Simulation summary

DFT (r2SCAN) predicts that an O atom (bonded to 3 Ga; 3.45 Å from the defect) at interstitial H (charge +1; as a hydroxyl; nearest metals Ga at 2.4 Å, Ga at 2.5 Å, Ga at 2.6 Å, Ga at 2.6 Å and Ga at 2.7 Å) in Ga2O3 with an amorphous structure (remark: not checked against measurements; a learned potential made the glass; without the cell's charged background, about 0.2 eV higher per unit of positive charge; with the core hole its sign may differ) has an initial-state O 1s binding-energy shift (relative to its element's mean in the defect-free film) of 0.29 eV and an initial-state O 1s binding-energy shift (relative to the same atom without the defect) of 0.09 eV.

hybrid DFT (HSE06) predicts that Ga on As's site near the interface of pseudomorphic Al0.25Ga0.75As on GaAs(001) (4.9 Å into the Al0.25Ga0.75As from interface 1, at a site bonded to 1 Al + 3 Ga) (remark: one site in one model) has a net spin moment (charge state -2) of 0.00 μB, a length of the Ga atom's shortest bond, to Ga (charge state -2) of 2.369 Å and an intrinsic atomic orbital (IAO) charge of the Ga atom (charge state -2) of -0.47 e.

rev-vdW-DF2 gives PF3 adsorbed on Ru(0001) already carrying 3.8 N adatoms per square nanometre (1.59 nm² cell) a net Bader charge on the adsorbate of -0.03 e, a work function change on adsorption of 0.06 eV and a highest harmonic wavenumber of the adsorbate of 821 cm-1.

B3LYP-D4/C-PCM with no outer waters predicts that the [Cu(OH)(H2O)5]⁺ cation in water (octahedral, doublet) has a bond length from Cu to hydroxide of 1.881 Å, a shortest bond length from Cu to water of 2.039 Å and a longest bond length from Cu to water of 2.335 Å.

r2SCAN-D4//PBE0-D3(BJ) predicts that the gas-phase reaction Ni(dmamp)2 + NH3 → Ni(NH2)(dmamp) + Hdmamp (dmamp: 1-dimethylamino-2-methyl-2-propoxo) (remark: not checked against measurements; the saddle lies below the separated products; a ground state's spin is unsure; the program warned about an electronic state; the products need a change of spin; the barrier from the reactants' complex may be much higher) has an activation enthalpy at 298 K (one step, from separated reactants) of 78.6 kJ/mol.

DFT (r2SCAN) predicts that antimony on an arsenic site at a coherent twin boundary (CTB) on (111) in indium arsenide (InAs) [#216] (a rotation twin, charge 0) has a Bader charge of Sb (on the site nearest the fault plane) of -0.57 e, a distance from Sb to its nearest atom (on the site nearest the fault plane) of 2.781 Å, a Bader charge of Sb (far from the fault) of -0.57 e, a distance from Sb to its nearest atom (far from the fault) of 2.782 Å and a relaxation volume (far from the fault) of 12.5 Å³.

PBEsol on HSE06 geometries gives an Al_Hf-V_O pair in m-HfO2 (charge 0, spin 1/2, on the O site with 3 Hf at a mean 2.08 Å, about C1 symmetry, nucleus: Hf with 7 O at 2.05 to 2.25 Å, 3.38 Å from the atom with the most spin) a net spin on the atom (in its Voronoi cell) of 0.008 electrons.

PBEsol ΔSCF on r2SCAN+rVV10 geometries gives a C atom (bonded to 3 H and Al) of intact adsorbed AlMe on hydroxylated (0001) surface of α-Al2O3 with a bridging OH density of 15.3 nm⁻² (coverage 0.73 per nm²) (remark: its lab check passed, but had no case like this; at best metastable, as a reacted form is lower; a bond of the surface opens) a core-level C 1s binding energy (from the vacuum level of the adsorbate-free surface, calibrated to one measured line) of 286.85 eV.

r2SCAN on r2SCAN+rVV10 geometries gives a C atom (in a molecule with no bond to the surface; bonded to 3 H and C; one of 2 alike) of intact adsorbed Hf(MeCp)2Me(OMe) on amorphous SiO2 bearing 4.1 OH groups per square nanometer (coverage 0.69 per nm²) (remark: one small patch, and a learned potential made the glass; the surface is metastable, as it has a lower form) a Bader charge of C (ground state) of -0.08 e, a Bader charge of C (with the core hole, counting its charge) of -1.15 e and an adsorbate's gain of Bader electrons with the core hole (which overstates the charge transfer) of 0.05.

DFT (PBEsol) gives the polar Pca2₁ phase of ZrO2 with 18.8 cat.% Gd and compensating vacancies on 4.69% of O sites (stress-free, one quasi-random Zr26Gd6O61 cell, single domain, axis 1 the long one and 3 along the polarization as counted from fluorite) (remark: not checked against measurements; the polar phase is strongly distorted; a more distorted form of the stress-free polar phase is lower; linear only in small strains) an elastic constant C11 of 299 GPa, an elastic constant C22 of 357 GPa, an elastic constant C33 of 354 GPa, an elastic constant C23 of 128 GPa, an elastic constant C13 of 101 GPa and an elastic constant C12 of 124 GPa.

RPBE on PBEsol geometries gives Sb on W's site at the 1/2⟨111⟩ 71° mixed dislocation in W [Im-3m] (Burgers vector 1/2⟨111⟩, line along ⟨111⟩, glide plane (110), one defect per 8.2 Å of line) (remark: the same calculation in r2SCAN missed its lab check) a binding energy to the dislocation (positive if they attract) of 1.49 eV.

r2SCAN+rVV10//rev-vdW-DF2 predicts that the formation of OsC4O4(g) from 1/3 Os3(CO)12(s) (molecular crystal, space group P21/c, 4 formula units per primitive cell) (remark: the same calculation in rev-vdW-DF2 missed its lab check on differences between like compounds) has a static sublimation energy (no vibrations) of 207.6 kJ/mol and a sublimation enthalpy at 298 K of 201.4 kJ/mol.

r2SCAN+SOC + Boltzmann transport with a constant relaxation time gives titanium rhodium silicide (TiRhSi) [#62] (r2SCAN structure, axes b < a < c) (remark: the same calculation in r2SCAN missed its lab check on Hall coefficients for a constant mean free path; a component's sign depends on the scattering that is assumed) an ordinary weak-field Hall coefficient at 295 K (negative if electron-like) (field along a) of 0.277 ×10⁻¹⁰ m³/C, an ordinary weak-field Hall coefficient at 295 K (negative if electron-like) (field along b) of 2.48 ×10⁻¹⁰ m³/C, an ordinary weak-field Hall coefficient at 295 K (negative if electron-like) (field along c) of 0.872 ×10⁻¹⁰ m³/C and an ordinary weak-field Hall coefficient at 295 K (negative if electron-like) (averaged over directions) of 1.21 ×10⁻¹⁰ m³/C.

r2SCAN+rVV10 gives a slab model of the antipolar orthorhombic Pbca Hf0.5Zr0.5O2 (010) surface (free-standing, 6 cation layers) (indexed on a 10.0 × 5.2 × 5.1 Å cell, Hf and Zr in alternate planes, at -1.5% biaxial strain, bare) (remark: not checked against measurements; the k-mesh can miss a band edge) an electron affinity (from the bulk band edge, face with the higher vacuum level) of 3.85 eV and an electron affinity (from the bulk band edge, face with the lower vacuum level) of 3.64 eV.

r2SCAN ΔSCF on r2SCAN+rVV10 geometries predicts that a Cl atom (bonded to W; one of 3 alike) of intact adsorbed WCl6 on bare, unpassivated (110) RuAl (coverage 1.00 per nm²) (remark: not checked against measurements; at best metastable, as a reacted form is lower) has an initial-state part of the Cl 2p3/2 shift (relative to Cl bonded to W in gaseous WCl6, after adding the adsorbate-free surface's work function) of -0.86 eV.

DD-PBE0 on HSE06 geometries predicts that a V_Mg-V_Mg pair in periclase (MgO) (charge -2, spin 1, about D2h symmetry, nucleus: O with 6 Mg at 2.09 to 2.16 Å, 2.68 Å from the atom with the most spin, mean of 2 alike) has an isotropic ¹⁷O hyperfine coupling a of -9.97 MHz, an axial ¹⁷O hyperfine coupling b (A∥ = a + 2b) of -7.50 MHz, a quadrupole coupling eQVzz/h of ¹⁷O of -1.61 MHz and a net spin on the atom (in its Voronoi cell) of 0.085 electrons.

RPBE//rev-vdW-DF2 predicts that AlH(CH3)2I_ads → Al(CH3)2I_ads + H_ads on aluminum-terminated theta-phase CuAl2(001) (remark: this method puts whole depositions too far uphill) has a reaction energy (each species adsorbed separately) of 0.27 eV.

r2SCAN + transition-state theory with r2SCAN vibrations gives Al vacancy in HfAl [Cmcm] (remark: this method missed its lab check on diffusion in compounds) a log10 of the defect's own diffusion coefficient in cm²/s at 300 °C (along c) of -11.5.

transition-state theory on r2SCAN-D4//PBE0-D3(BJ) with Lindemann falloff predicts that the gas-phase reaction CH3CH(CH3)NCHCH3 → CH3CHCH2 + CH3CHNH (remark: the same calculation in ωB97M-V missed its lab check on main-group rates) has a log10 of the rate constant in s⁻¹ (300 °C, in 100 Pa of N2) of -9.5.

HSE06 ΔSCF on r2SCAN geometries predicts that an O atom (neighbours In at 2.16 Å (which has 6 O), In at 2.16 Å (6 O), In at 2.18 Å (5 O), In at 2.32 Å (6 O)) in a-In-Zn-O (cation ratio In:Zn = 1:3) (defect-free, quenched sample 1) (remark: not checked against measurements; a learned potential made the glass) has a core-level O 1s binding-energy shift (relative to its element's mean in the defect-free film) of -0.20 eV.

ωB97M-V/C-PCM//B3LYP-D4 predicts that Si–Si bond cleavage by water in the Si cluster model Si(OH)3-SiH3 in the aqueous phase (4 further explicit waters, in pure water, associative path) (remark: this method missed its lab check; the change with temperature is unreliable) has a log10 of the Eyring rate per bond in s⁻¹ (80 °C, in pure water) of -3.1 and a log10 of the Eyring rate per bond in s⁻¹ (160 °C, in pure water) of -1.9.

ωB97M-V//ωB97X-D3(BJ) predicts that the gas-phase electron-impact dissociative ionization Rh(CO) + e⁻ → CO⁺ + Rh + 2e⁻ (remark: not checked against measurements; a ground state's spin is unsure; an atom's spin-orbit lowering may be too small) has a thermochemical threshold energy at 0 K of 16.36 eV.

ωB97M-V//ωB97X-D3(BJ) predicts that the gas-phase dissociative ionization e⁻ + HfBr(NMe2) → Hf(NMe2)⁺ + Br + 2 e⁻ (remark: not checked against measurements; the spin-orbit correction may lower a closed shell slightly too much) has a thermochemical threshold energy at 0 K of 10.35 eV.

r2SCAN-D4//PBE0-D3(BJ) gives the gas-phase reaction ZrF4(py) → ZrF4 + pyridine (py: pyridine) (remark: not checked against measurements) a bond dissociation enthalpy at 298 K of 99.4 kJ/mol.

r2SCAN on HSE06 geometries gives a N_O center in rutile SnO2 [#136] (charge +1, spin 1, about Cs symmetry, nucleus: Sn with 6 O at 2.05 to 2.11 Å, 4.96 Å from the atom with the most spin, mean of 2 alike) (remark: this charge is never the stable one; the isotropic part lacks core polarization) an isotropic ¹¹⁹Sn hyperfine coupling a of 18.4 MHz and an axial ¹¹⁹Sn hyperfine coupling b (A∥ = a + 2b) of -0.83 MHz.

transition-state theory on ωB97M-V//PBE0-D3(BJ) gives the gas-phase reaction BMe2(OiPr) → BHMe2 + Me2CO (remark: not checked against measurements) a log10 of the high-pressure rate constant in s⁻¹ (200 °C) of -9.6, a log10 of the high-pressure rate constant in s⁻¹ (300 °C) of -5.6 and a log10 of the high-pressure rate constant in s⁻¹ (400 °C) of -2.7.

r2SCAN ΔSCF on r2SCAN+rVV10 geometries gives a surface Mo atom (bonded to 10 Mo, and to 2 C of the adsorbate; level with the adsorbate-free surface's top heavy atom) beside intact adsorbed hexafluorobutadiene on clean Mo(110) (coverage 0.89 per nm²) (remark: its lab check passed, but had no case like this; at best metastable, as a reacted form is lower) a core-level Mo 3d5/2 binding energy (from the Fermi level, calibrated to one measured line) of 227.56 eV, a core-level Mo 3d5/2 binding-energy shift (relative to the substrate's own line) of -0.33 eV, an initial-state part of the Mo 3d5/2 shift (relative to the substrate's own line) of -0.33 eV and a final-state (screening) part of the Mo 3d5/2 shift (relative to the substrate's own line) of 0.00 eV.

LAK on r2SCAN geometries predicts that a Ga atom (bonded to 5 O; 3.74 Å from the defect) at interstitial H (charge -1; as a hydroxyl; nearest metals Ga at 2.6 Å, Ga at 2.6 Å, Ga at 2.7 Å, Ga at 2.8 Å and Ga at 2.8 Å) in a-In-Ga-O (cation ratio In:Ga = 1:5) (remark: such values missed their lab check; a learned potential made the glass; metals trap two of the electrons, and in HSE06 such forms are almost never as stable as charge +1; includes a lasting rearrangement of the glass) has a quadrupole coupling C_Q of ⁷¹Ga of -25.7 MHz.

DFT (r2SCAN) gives a Ru_C center in 3C-SiC [#216] (remark: the spin is unsure) a unpaired electrons (charge +2) of 2, a unpaired electrons (charge 0) of 0.0 and a local moment on the Ru atom (charge +2, in its PAW sphere) of 1.31 μB.

rev-vdW-DF2 gives the reaction CHCHCCO* → C2H2* + CCO* on Cu(111) (remark: this method missed its lab check) an activation barrier from the adsorbed reactant of 1.23 eV.

hybrid DFT (HSE06) gives niobium boride (Nb5B6) [#65] (r2SCAN structure, axes a < c < b) a mean Fermi velocity of 7.38 ×10⁵ m/s.

r2SCAN-D4//ωB97X-D3(BJ) predicts that the gas-phase dissociation Mo(allyl)(CO)2 → Mo(CO)2 + allyl (remark: not checked against measurements; a ground state's spin is unsure) has a bond dissociation energy at 0 K of 2.81 eV.